BaSr2MgSi2O8 (P-3m1), (0001) surface, ending in half a plane of BaO2 over Si by DFT-r2SCAN -> surface energy per unit area 1.1 J m-2
potassium metaarsenate (P2_12_12_1, No. 19), (001) surface plane, top layer O, then K by DFT-r2SCAN -> surface energy per unit area 0.1 J m-2
BiKO2 (C2/c, No. 15), (001) surface plane, top layer O, then KBi by DFT-r2SCAN -> surface energy per unit area 0.4 J m-2
La2NiO4 (I4/mmm), (001) surface, ending in O over La by r²SCAN+U -> surface energy per unit area 1.3 J m-2
GdSr2O4 (Pbam, No. 55), (101) surface plane, top layer O, then O by DFT-r2SCAN -> surface energy per unit area 0.9 J m-2
SrBaSi (Pnma, No. 62), (100) surface plane, top layer Ba, then Sr by DFT-r2SCAN (remark: The ionisation energy lies outside the usual range, so it may be wrong) -> surface energy per unit area 0.5 J m-2
GaCu2CaF8 (C2/m, No. 12), (110) surface plane, top layer Cu, then F by DFT-r2SCAN -> surface energy per unit area 0.5 J m-2
HfNb2C2 (Immm), (103) surface, ending in Nb over HfC2 by DFT-r2SCAN -> surface energy per unit area 2.2 J m-2
ZrSnBi (P4/nmm), (100) surface, ending in half a plane of ZrSnBi over ZrSnBi by r²SCAN+rVV10 -> surface energy per unit area 1.3 J m-2
SrB2S4 (R-3, No. 148), (01-12) surface plane, top layer S, then SrB by DFT-r2SCAN -> surface energy per unit area 0.3 J m-2
defect chalcopyrite mercury gallium sulfide (I-4, No. 82), (100) surface plane, top layer a half-occupied layer of S, then a half-occupied layer of S and HgGa2 by DFT-r2SCAN -> surface energy per unit area 0.5 J m-2
SnNi2Zr2 (P4/mbm, No. 127), (100) surface plane, top layer Zr, then Ni by DFT-r2SCAN -> surface energy per unit area 2.0 J m-2
SrAu2Al (Pnma), (001) surface, ending in Au over Al by DFT-r2SCAN -> surface energy per unit area 0.8 J m-2
CuGeF6 (P-1, No. 2), (010) surface plane, top layer F, then 2 F by DFT-r2SCAN -> surface energy per unit area 0.2 J m-2
MnLaSi2 (Cmcm, No. 63), (100) surface plane, top layer MnLaSi2, then MnLaSi2 by DFT-r2SCAN -> surface energy per unit area 1.5 J m-2
cadmium silicon diphosphide (I-42d, No. 122), (110) surface plane, top layer P, then CdSi by DFT-r2SCAN -> surface energy per unit area 0.8 J m-2
Sn2NiLa (Cmcm, No. 63), (131) surface plane, top layer Ni, then Sn by DFT-r2SCAN -> surface energy per unit area 0.9 J m-2
MgIrP (P21/c), (100) surface, ending in MgP over Ir by DFT-r2SCAN -> surface energy per unit area 0.9 J m-2
Ni3Se4O10Cl2 (C2/m), (021) surface, ending in O (out of SeO) over Se (out of SeO) and NiO2Cl by r²SCAN+U -> surface energy per unit area 0.2 J m-2
MoLaO4 (Cmcm, No. 63), (100) surface plane, top layer a half-occupied layer of MoLaO4, then MoLaO4 by r²SCAN+U -> surface energy per unit area 0.7 J m-2
Ta (Im-3m), (211) surface, ending in half a plane of Ta over Ta by DFT-r2SCAN -> surface energy per unit area 2.9 J m-2 [measured: Ta (bcc, Im-3m): mean surface energy = 2.8 J/m²]
VZn2BiO6 (P-1, No. 2), (001) surface plane, top layer O (out of VO2), then VO (out of VO2) and O by DFT-r2SCAN -> surface energy per unit area 0.5 J m-2
In2Sc4O (I4/mmm, No. 139), (103) surface plane, top layer a half-occupied layer of ScO, then In by DFT-r2SCAN -> surface energy per unit area 1.4 J m-2
UCuCsSe3 (Cmcm, No. 63), (001) surface plane, top layer a half-occupied layer of CsCuSe, then Se by r²SCAN+rVV10 -> surface energy per unit area 0.6 J m-2
beta-Gd2B4O9, (100) surface plane, top layer a half-occupied layer of B, then O by DFT-r2SCAN -> surface energy per unit area 0.9 J m-2
InCd2AgS4 (I-42m, No. 121), (101) surface plane, top layer a half-occupied layer of Ag, then S by r²SCAN+rVV10 -> surface energy per unit area 0.6 J m-2
GaPt5Ti (P4/mmm, No. 123), (100) surface plane, top layer a half-occupied layer of TiPt2, then Pt3Ga by DFT-r2SCAN -> surface energy per unit area 2.2 J m-2
Na2CrO4·4H2O (P21/c), (011) surface, ending in H over H and Na2O3 by DFT-r2SCAN -> surface energy per unit area 0.3 J m-2
Y4Sb3 (I-43d), (100) surface, ending in half a plane of Sb over 2 Y by r²SCAN+rVV10 -> surface energy per unit area 1.1 J m-2
CrB-type nickel monoboride, (111) surface plane, top layer B, then Ni by DFT-r2SCAN -> surface energy per unit area 1.7 J m-2
Rb3VO8C (Cm, No. 8), (010) surface plane, top layer Rb, then O by DFT-r2SCAN -> surface energy per unit area 0.3 J m-2
Heusler alloy TiRu2Ge, (110) surface plane, top layer TiRu2Ge, then TiRu2Ge by DFT-r2SCAN -> surface energy per unit area 2.4 J m-2